Simulation summary

- silver mercury gallium telluride (AgHg₂GaTe₄) (I-42m, No. 121), temperature: 300: Boltzmann equation in r²SCAN+rVV10 mean lattice thermal conductivity in r2SCAN with dispersion forces at 300 K 0.52 W/(m K), lattice thermal conductivity in its worst direction at 300 K by the Boltzmann equation in r2SCAN 0.41 W/(m K), ratio of the best direction's lattice thermal conductivity to the worst's at 300 K by the Boltzmann equation in r2SCAN 1.41, mean width of the phonons, as a share of their frequency, at 300 K by the Boltzmann equation in r2SCAN 7.00 %, share of the lattice thermal conductivity that is tunnelling between modes at 300 K by the Boltzmann equation in r2SCAN 17.79 %
- AlSiS₃ (P-1, No. 2): HSE06+D3 volume 21.2 Å³/atom
- chromium iridium vanadium oxide (CrIr₂V₃O₁₂) (Cmmm, No. 65): r²SCAN+U magnetic moment 0.00 μB/atom
- Bi₃S₄Cl (P2₁/m, No. 11): DFT (r2SCAN) (remark: without LO-TO splitting) highest zone-center phonon 286 cm-1
- neodymium manganese oxide (Nd₂Mn₂O₇) (Cmc2₁, No. 36): r²SCAN+U (remark: 4f levels left out) calculated band gap 0.80 eV
- 2H-WTe2 (P63/mmc): r²SCAN+D4 bulk modulus 38 GPa
- bismuth ruthenium telluride (Bi₂RuTe₄) (R-3m, No. 166), (0001) face: r²SCAN+rVV10 surface energy 0.15 J/m2
- Be5ZnAs2Se3 (C2221): r²SCAN+rVV10 formation energy -0.57 eV/atom